Ni<sub>3</sub>As<sub>2</sub>O<sub>8</sub> (space group R-3m, No. 166) was studied in r2SCAN+U, where its compression modulus equals 161 GPa.
Within PBEsol, RbRh2F6 (space group Fd-3m) is found to have a cell volume per atom of 15.8 Å³ per atom.
Sc3Se3S (space group P21/m) was studied in r2SCAN+rVV10, where its cell volume per atom equals 21.8 Å³ per atom.
wurtzite BP was studied in r2SCAN, where its magnetic moment equals 0.00 μB per atom.
W<sub>7</sub>Ge<sub>3</sub> (space group P4/nmm, No. 129) was studied in r2SCAN, where its density ρ equals 16.18 g/cm3, its E<sub>compound</sub> − E<sub>competing</sub> phases equals 76 meV per atom, its atomization energy per atom equals 6.67 eV/atom and its electronic density of states at the Fermi level N(E<sub>F</sub>) equals 0.28 per eV per atom.
CuLiTe (space group F-43m, No. 216) was studied in HSE06, where its calculated minimum vertical gap between the valence and conduction bands equals 2.14 eV and its calculated E<sub>gap</sub> with SO coupling equals 1.75 eV.
Zn<sub>2</sub>HfMg (space group R3m, No. 160) was studied in r2SCAN, where its formation energy from the elements equals -0.16 eV/atom.
Within r2SCAN+U, RbFeO2 (space group Cc) is found to have a compression modulus of 61 GPa.
CuB2O4 (space group P42/mcm) was studied in r2SCAN+U, where its magnetic moment equals 0.00 μB per atom.
Cu<sub>4</sub>O (space group Pmma, No. 51) was studied in r2SCAN, where its formation energy from the elements equals -0.20 eV/atom.
Within r2SCAN+rVV10, W<sub>2</sub>ZrO<sub>7</sub> (space group P-1, No. 2) is found to have a formation energy from the elements of -2.69 eV/atom.
Mo<sub>2</sub>Au<sub>2</sub>CoTe<sub>5</sub> (space group P2<sub>1</sub>/m, No. 11) was studied in r2SCAN+rVV10, where its cell volume per atom equals 23.1 Å³ per atom.
Within r2SCAN+rVV10, VAu5BeSb3 (space group Pmma) is found to have a maximum local magnetic moment of 1.86 Bohr magnetons, a spontaneous magnetization of 0.00 T, a spin polarization ratio at the Fermi energy (absolute value) of 0.00 % and an energy advantage of parallel spin alignment over the best alternative arrangement of -85 meV per magnetic atom.
ThTe2 (space group Immm) was studied in HSE06 with spin-orbit coupling, where its calculated band gap E<sub>g</sub> equals 0.00 eV.
Sn<sub>7</sub>Tl<sub>5</sub>LiCs<sub>6</sub> (space group Cm, No. 8) was studied in r2SCAN, where its density ρ equals 5.63 g/cm3, its E<sub>compound</sub> − E<sub>competing</sub> phases equals 20 meV per atom and its atomization energy per atom equals 2.32 eV/atom.
Within r2SCAN, YBa<sub>3</sub>N<sub>3</sub> (space group C2/m, No. 12) is found to have a formation energy from the elements of -0.93 eV/atom.